Calculated properties

With DFT (r2SCAN), we obtain for an O atom (bonded to 3 Ga; 3.56 Å from the defect) at an O vacancy holding two H (charge +2; as one H on metal and a hydroxyl; the missing O was bonded to 3 Ga; nearest metals Ga at 1.8 Å, Ga at 1.9 Å, Ga at 2.2 Å, Ga at 2.8 Å and Ga at 2.9 Å) in Ga₂O₃ (amorphous) (remark: not checked against measurements; a learned potential made the glass; without the cell's charged background, about 0.2 eV higher per unit of positive charge; with the core hole its sign may differ) an initial-state chemical shift of the O 1s binding energy from its mean in the defect-free film of -0.36 eV and a defect-induced initial-state shift in the O 1s binding energy of the same atom of 0.18 eV. With DFT (r2SCAN), we obtain for an O atom (bonded to 3 In and 1 Ga; 3.52 Å from the defect) at interstitial H (charge -1; as a hydroxyl; nearest metals Zn at 2.4 Å, Ga at 2.5 Å, In at 2.6 Å, In at 2.7 Å and Zn at 3.0 Å) in a-InGaZnO₄ obtained at a quenching rate of 3 K ps⁻¹ (remark: not checked against measurements; a learned potential made the glass; it may ionize in a larger cell; metals trap two of the electrons, and in HSE06 such forms are almost never as stable as charge +1; includes a lasting rearrangement of the glass; without the cell's charged background, about 0.2 eV higher per unit of positive charge; with the core hole its sign may differ) an initial-state chemical shift of the O 1s binding energy from its mean in the defect-free film of 0.81 eV and a defect-induced initial-state shift in the O 1s binding energy of the same atom of 0.38 eV. With DFT (r2SCAN), we obtain for an O atom (neighbours Ga at 1.78 Å (which has 4 O), Ga at 1.83 Å (4 O), Zn at 2.00 Å (4 O)) in amorphous Ga-Zn oxide (Ga:Zn = 1:5) (defect-free, quenched sample 1) (remark: not checked against measurements; a learned potential made the glass) an initial-state chemical shift of the O 1s binding energy from its mean in the defect-free film of 0.18 eV. With DFT (r2SCAN), we obtain for an O atom (bonded to 3 In and 1 Zn; 3.43 Å from the defect) at an O vacancy (charge 0; the missing O was bonded to 3 In; nearest metals In at 2.0 Å, Zn at 2.2 Å, In at 2.4 Å, In at 2.5 Å and In at 2.9 Å) in amorphous In-Ga-Zn-O (In:Ga:Zn = 5:1:3) (remark: not checked against measurements; a learned potential made the glass; the structure isn't a minimum in HSE06; it may ionize in a larger cell; with the core hole its sign may differ) an initial-state chemical shift of the O 1s binding energy from its mean in the defect-free film of 0.05 eV and a defect-induced initial-state shift in the O 1s binding energy of the same atom of 0.08 eV.